Mo₁₅Nb (space group Pm3̄m), neutral missing Mo atom (site 4 of 4), 32-atom simulation cell | r2SCAN meta-GGA | electronic DOS in a window of about ±0.4 eV centered on the Fermi energy 0.567 states/eV per atom
PtSeTe (space group C2/m), Ga substituting for Pt (next to 6 Se), substituted fraction x = 1/12 | TM | electronic DOS in a window of about ±0.4 eV centered on the Fermi energy 0.283 states/eV per atom
InZn₂Ca₂ (space group P4/mbm), neutral missing Ca atom, 30-atom simulation cell | r²SCAN+D4 | electronic DOS in a window of about ±0.4 eV centered on the Fermi energy 0.525 states/eV per atom
ZnNiRhHf (space group I4̄m2), Mo substituting for Hf, substituted fraction x = 1/8 | HISS | electronic DOS in a window of about ±0.4 eV centered on the Fermi energy 0.290 states/eV per atom
Ge₃Si₆C (space group Imm2) | DFT-LDA | electronic DOS in a window of about ±0.4 eV centered on the Fermi energy 0.071 states/eV per atom
RhPdZnGa (space group P4mm) | DFT (PBEsol) | electronic DOS in a window of about ±0.4 eV centered on the Fermi energy 0.341 states/eV per atom
RhNbP (space group Pnma), neutral Nb-on-Rh antisite defect, 24-atom simulation cell | HSE06 hybrid DFT | electronic DOS in a window of about ±0.4 eV centered on the Fermi energy 0.389 states/eV per atom
Al₂PtHf₂ (space group P4/mbm) | OFR2 | electronic DOS in a window of about ±0.4 eV centered on the Fermi energy 0.399 states/eV per atom
PdTa₈ (space group I4/mmm) | r²SCAN+SOC | electronic DOS in a window of about ±0.4 eV centered on the Fermi energy 0.839 states/eV per atom
WAl5 (space group P6322), Pb substituting for W, 1 in 8 | r2SCAN meta-GGA | electronic DOS in a window of about ±0.4 eV centered on the Fermi energy 0.289 states/eV per atom
delafossite CoPdO₂, Be substituting for Co, substituted fraction x = 1/7 | HSE06 hybrid DFT | electronic DOS in a window of about ±0.4 eV centered on the Fermi energy 0.070 states/eV per atom
IrYO₄ (space group P2₁/c), S substituting for O (site 1 of 4), substituted fraction x = 1/32 | HSE06 hybrid DFT | electronic DOS in a window of about ±0.4 eV centered on the Fermi energy 0.202 states/eV per atom